Calculated properties

We ran r2SCAN on HSE06 geometries on a Mo_Zr center in monoclinic zirconia (charge 0, spin 1, about C1 symmetry, nucleus: O with 1 Mo at 2.16 Å and 3 Zr at 2.16 to 2.27 Å, 2.16 Å from the atom with the most spin) (remark: in a test radical the isotropic part was over 25% off the all-electron value) and found that its isotropic ¹⁷O HFCC is -2.59 MHz and its electron–nuclear dipolar coupling constant T for ¹⁷O (A∥ = A_iso + 2T) is 1.95 MHz. We ran DD-PBE0 on HSE06 geometries on the Nb_Hf–In_Hf center in m-hafnium oxide (charge -1, spin 1/2, about C1 symmetry, nucleus: O with 1 Nb at 1.94 Å, 1 Hf at 2.10 Å and 1 In at 2.13 Å, 1.94 Å from the atom with the most spin) and found that its isotropic ¹⁷O HFCC is 4.43 MHz, its electron–nuclear dipolar coupling constant T for ¹⁷O (A∥ = A_iso + 2T) is -4.31 MHz and its site spin magnetisation (Voronoi-cell integration) is 0.026 electrons. When a Mo_Zn center in B4 zinc oxide (charge +3, spin 1/2, about Cs symmetry, nucleus: O with 1 Mo at 1.86 Å and 3 Zn at 2.10 to 2.20 Å, 1.86 Å from the atom with the most spin, mean of 2 alike) is calculated with HSE, the isotropic ¹⁷O HFCC is -1.97 MHz, the electron–nuclear dipolar coupling constant T for ¹⁷O (A∥ = A_iso + 2T) is -9.67 MHz, the ¹⁷O quadrupole coupling constant is 2.78 MHz, the EFG asymmetry parameter η is 0.46, the site spin magnetisation (Voronoi-cell integration) is 0.051 electrons and the p contribution to the site's PAW-sphere spin magnetisation is 0.025 electrons. When Al on Y's site next to Ge on Y's site in cubic Y2O3 in Ia-3 (charge 0, spin 1/2, on the Y site with 6 O at a mean 2.28 Å and the Y site with 6 O at a mean 2.28 Å, about C1 symmetry, nucleus: O with 3 Y at 2.17 to 2.25 Å, 2.58 Å from the atom with the most spin) is calculated with r2SCAN on HSE06 geometries (remark: this charge is never the stable one; in a test radical the isotropic part was over 25% off the all-electron value), the isotropic ¹⁷O HFCC is -45.3 MHz and the electron–nuclear dipolar coupling constant T for ¹⁷O (A∥ = A_iso + 2T) is -10.3 MHz. We ran PBEsol on HSE06 geometries on the Si_Al–Si_Al center in α-alumina (charge +1, spin 1/2, about C1 symmetry, nucleus: O with 3 Al at 1.81 to 1.91 Å, 2.29 Å from the atom with the most spin) (remark: this charge is never the stable one) and found that its isotropic ¹⁷O HFCC is -100 MHz, its electron–nuclear dipolar coupling constant T for ¹⁷O (A∥ = A_iso + 2T) is -12.2 MHz, its ¹⁷O quadrupole coupling constant is 2.15 MHz and its site spin magnetisation (Voronoi-cell integration) is 0.091 electrons. When Mg on Hf's site next to a vacancy of O in HfZrO4 in Pc (polar orthorhombic phase, Hf and Zr in alternate (001) planes, charge +1, spin 1/2, on the O site with 2 Hf and 1 Zr at a mean 2.11 Å, about C1 symmetry, nucleus: O with 2 Zr at 2.15 to 2.26 Å and 1 Mg at 2.21 Å, with the most spin) is calculated with DD-PBE0 on HSE06 geometries (remark: this charge is never the stable one), the isotropic ¹⁷O HFCC is -42.4 MHz, the electron–nuclear dipolar coupling constant T for ¹⁷O (A∥ = A_iso + 2T) is -122 MHz, the ¹⁷O quadrupole coupling constant is -13.8 MHz and the site spin magnetisation (Voronoi-cell integration) is 0.810 electrons. We ran HSE on a Ca_Ga center in beta-gallium oxide in C2/m, monoclinic (charge +1, spin 1, on the Ga site with 6 O at a mean 2.00 Å, about C1 symmetry, nucleus: O with 3 Ga at 1.84 to 1.98 Å, 2.73 Å from the atom with the most spin) and found that its isotropic ¹⁷O HFCC is -9.55 MHz, its electron–nuclear dipolar coupling constant T for ¹⁷O (A∥ = A_iso + 2T) is -7.87 MHz, its ¹⁷O quadrupole coupling constant is 3.75 MHz, its EFG asymmetry parameter η is 0.54, its site spin magnetisation (Voronoi-cell integration) is 0.089 electrons and its l = 0 projected spin population in the atom's PAW sphere is 0.003 electrons. We ran PBEsol on HSE06 geometries on Tc on Ti's site in rutile TiO2 in P42/mnm (charge +2, spin 1/2, about C2 symmetry, nucleus: O with 3 Ti at 1.93 to 1.97 Å, 5.45 Å from the atom with the most spin, mean of 4 alike) and found that its isotropic ¹⁷O HFCC is -2.53 MHz, its electron–nuclear dipolar coupling constant T for ¹⁷O (A∥ = A_iso + 2T) is -0.08 MHz, its ¹⁷O quadrupole coupling constant is 1.03 MHz and its site spin magnetisation (Voronoi-cell integration) is 0.001 electrons. When a Zn_Ge center in rutile germanium dioxide in P42/mnm, tetragonal (charge +1, spin 3/2, about C2h symmetry, nucleus: O with 3 Ge at 1.89 to 1.90 Å, 2.62 Å from the atom with the most spin, mean of 4 alike) is calculated with r2SCAN on HSE06 geometries (remark: in a test radical the isotropic part was over 25% off the all-electron value), the isotropic ¹⁷O HFCC is -1.77 MHz and the electron–nuclear dipolar coupling constant T for ¹⁷O (A∥ = A_iso + 2T) is -2.56 MHz. We ran PBEsol on HSE06 geometries on the V_La–Ge_La center in hexagonal lanthanum oxide in P-3m1, trigonal (charge -1, spin 1/2, about C1 symmetry, nucleus: O with 5 La at 2.59 to 2.88 Å and 3 O at 2.66 to 2.97 Å, with the most spin) (remark: this charge is never the stable one) and found that its isotropic ¹⁷O HFCC is -25.9 MHz, its electron–nuclear dipolar coupling constant T for ¹⁷O (A∥ = A_iso + 2T) is -89.5 MHz, its ¹⁷O quadrupole coupling constant is -10.2 MHz and its site spin magnetisation (Voronoi-cell integration) is 0.620 electrons. We ran HSE on a Re_Ti center in antiferrodistortive strontium titanate (charge 0, spin 3/2, about C4h symmetry, nucleus: O with 2 Ti at 1.93 to 1.98 Å and 3 Sr at 2.75 to 2.76 Å, 4.38 Å from the atom with the most spin, mean of 24 alike) (remark: some of the distortion may be the host's own) and found that its isotropic ¹⁷O HFCC is -0.10 MHz, its electron–nuclear dipolar coupling constant T for ¹⁷O (A∥ = A_iso + 2T) is -0.20 MHz, its ¹⁷O quadrupole coupling constant is -1.15 MHz, its EFG asymmetry parameter η is 0.04 and its site spin magnetisation (Voronoi-cell integration) is 0.003 electrons. We ran PBEsol on HSE06 geometries on the Ti_Mg–F_O center in magnesium oxide in Fm-3m, cubic (charge 0, spin 3/2, about Cs symmetry, nucleus: O with 6 Mg at 2.10 to 2.13 Å, 3.58 Å from the atom with the most spin, mean of 2 alike) and found that its isotropic ¹⁷O HFCC is -8.88 MHz, its electron–nuclear dipolar coupling constant T for ¹⁷O (A∥ = A_iso + 2T) is -0.43 MHz, its ¹⁷O quadrupole coupling constant is 0.40 MHz and its site spin magnetisation (Voronoi-cell integration) is 0.013 electrons. We ran DD-PBE0 on HSE06 geometries on Mg on In's site next to interstitial F in bixbyite In2O3 in Ia-3 (charge -1, spin 1/2, on the In site with 6 O at a mean 2.18 Å, about C1 symmetry, nucleus: O with 1 Mg at 2.01 Å and 2 In at 2.18 to 2.26 Å, with the most spin) (remark: a lower, rearranged state exists) and found that its isotropic ¹⁷O HFCC is -48.2 MHz, its electron–nuclear dipolar coupling constant T for ¹⁷O (A∥ = A_iso + 2T) is -130 MHz, its ¹⁷O quadrupole coupling constant is -14.1 MHz and its site spin magnetisation (Voronoi-cell integration) is 0.872 electrons. When Zr on Si's site next to interstitial O in alpha-quartz SiO2 in P3221 (charge +1, spin 1/2, about C1 symmetry, nucleus: O with 1 O at 1.31 Å and 1 Zr at 2.32 Å, part of the defect and with the most spin) is calculated with r2SCAN on HSE06 geometries (remark: in a test radical the isotropic part was over 25% off the all-electron value), the isotropic ¹⁷O HFCC is -80.6 MHz and the electron–nuclear dipolar coupling constant T for ¹⁷O (A∥ = A_iso + 2T) is -108 MHz. We ran DD-PBE0 on HSE06 geometries on vanadium on the hafnium site in hafnium silicate in I41/amd, tetragonal (charge -1, spin 1, about Cs symmetry, nucleus: O with 1 Si at 1.62 Å, 1 V at 2.16 Å and 1 Hf at 2.21 Å, 2.16 Å from the atom with the most spin) and found that its isotropic ¹⁷O HFCC is 1.21 MHz, its electron–nuclear dipolar coupling constant T for ¹⁷O (A∥ = A_iso + 2T) is 0.53 MHz, its ¹⁷O quadrupole coupling constant is 3.20 MHz and its site spin magnetisation (Voronoi-cell integration) is 0.017 electrons.